First-principles data

optB88-vdW predicts that SnGe3 (R3m, rhombohedral) (under biaxial strain of +1% in the (0001) plane, other dimensions fixed) has a calculated energy band gap of 0.00 eV. optPBE-vdW gives Cr2Pt (Fd-3m, cubic) a ν_H of 0.360, a longitudinal wave speed c_L in a polycrystal of 5.198 km/s, a polycrystalline shear wave velocity of 2.429 km/s and a Debye temperature (elastic) of 347.0 K. r²SCAN+D3(BJ) gives Te4Bi3AsSe2 (Cm, monoclinic) a volume of 31.5 A^3/atom. HSE gives SnZn4Te5 (Imm2, orthorhombic) a lowest q = 0 optical phonon frequency ν_opt (minus sign if imaginary) of 22.91 cm-1. SevenNet-0+D3(BJ) (machine-learned potential) gives SrNiTeO6 (P312, trigonal) ((0001)-plane biaxial strain: +2.4%) a volume of 13.6 A^3/atom. mBJ predicts that Li4ZnN2 (R-3m) has a hole conductivity effective mass (directional harmonic mean) of 1.341 m_e. GGA-PBEsol predicts that AgGaSeTe (Cc) (remark: doubtful: the gap is so narrow that the bands may be inverted) has an electron band mass of 0.04 m_e. PET-OMat-S (machine-learned potential) predicts that Cd3SeTe2 (C2/c) has a volume of 27.6 A^3/atom. PET-OMAD-S (machine-learned potential) predicts that orthorhombic NiGe (Pnma) (+2% uniaxial strain along [001], other dimensions held) has a lowest q = 0 optical phonon frequency ν_opt (minus sign if imaginary) of 97.49 cm-1. optB88-vdW predicts that TiVB4 (P6/mmm, hexagonal) (m/n superlattice, m = 1, n = 1) has an electronic DOS in a window of about ±0.4 eV centered on the Fermi energy of 0.338 states/eV per atom, a direction-averaged ω_p of 5.408 eV, an ω_p (basal plane) of 5.553 eV, a c-axis Drude plasma frequency of 5.105 eV, a product of resistivity and electron mean free path, averaged over directions of 9.011 10⁻¹⁶ Ω m² and an in-plane ρ_0 × λ (⊥ c) of 8.390 10⁻¹⁶ Ω m². HSE predicts that Ta5Rh (P4/mmm, tetragonal) ((001)-plane biaxial strain: -1%) (remark: without LO-TO splitting) has a maximum zone-center phonon frequency (no LO-TO splitting) of 197 cm-1. DD-RSH-CAM gives YTeBr (Pmmn, orthorhombic) ((001)-plane biaxial strain: -1%) a calculated minimum vertical band gap of 2.540 eV.